r²SCAN ΔSCF on r²SCAN+rVV10 geometries predicts that an N atom (in C5H15N2Si; bonded to 2 C and Si; accepting an H bond from O) of the adsorbed product of the step O-H* + SiMe2(NMe2)2 → O-SiMe(NMe2)2* + CH4 on silanol-terminated SiO2 (α-cristobalite, (101) face) with 4.9 single ≡Si–OH sites per nm² (areal coverage of 0.61 per square nanometer) (remark: not checked against measurements; the product may have lower forms) has a N 1s XPS chemical shift vs. N bonded to 2 C and one Si in gas-phase BDMADMS of 0.79 eV, an initial-state contribution to ΔE_B(N 1s), referenced to the N site with one Si and 2 C neighbors in Si(CH3)2[N(CH3)2]2(g) of 1.48 eV and a final-state screening contribution to the N 1s core-level shift vs N bound to 2 C and one Si in gaseous bis(dimethylamino)dimethylsilane of -0.69 eV.

r²SCAN ΔSCF on r²SCAN+rVV10 geometries gives an N atom (in C6H20N4Ta; bonded to 2 C and Ta; one of 3 alike) of the adsorbed product of the step N-Ta(NMe2)4* + NH3 → N-Ta(NH2)(NMe2)3* + HNMe2 (earlier: Ta(NMe2)5 binds at N-H and loses NMe2 as HNMe2) on β-Si3N4(0001) surface with 6.0 NH2 and 6.0 NH groups per nm² (areal coverage of 0.67 per square nanometer) (remark: not checked against measurements; the product may have lower forms) a core-level N 1s binding-energy shift (relative to N bonded to 2 C and Ta in gaseous Ta(NMe2)5, the mean over its unlike such atoms) of -0.88 eV, an initial-state part of the N 1s shift (relative to N bonded to 2 C and Ta in gaseous Ta(NMe2)5, the mean over its unlike such atoms) of -0.11 eV and a final-state (screening) part of the N 1s shift (relative to N bonded to 2 C and Ta in gaseous Ta(NMe2)5, the mean over its unlike such atoms) of -0.77 eV.